{"formula": "NiPt₂Ag₂", "sg": "I4/mmm", "xc": "r²SCAN", "formation energy [eV/atom]": -0.1}
{"formula": "CsSe3S3", "sg": "P-1", "xc": "r2SCAN+rVV10", "formation energy [eV/atom]": -0.4}
{"formula": "LiNiSn", "sg": "P6₃/mmc", "xc": "r2SCAN+rVV10", "formation energy [eV/atom]": -0.3}
{"formula": "KYHgTe₃", "sg": "Cmcm", "xc": "r2SCAN+rVV10", "formation energy [eV/atom]": -1.1}
{"formula": "CoNi", "sg": "R3̄m", "xc": "r²SCAN", "formation energy [eV/atom]": 0.0}
{"formula": "Ag₂In₇Ga₃S₁₆", "sg": "R3m", "xc": "r²SCAN", "formation energy [eV/atom]": -0.7}
{"formula": "SrCaZr₂O₆", "sg": "R3̄", "xc": "r²SCAN", "formation energy [eV/atom]": -3.5}
{"formula": "pyrite-type MgSe2", "sg": "Pa-3", "xc": "r2SCAN+rVV10", "formation energy [eV/atom]": -1.0}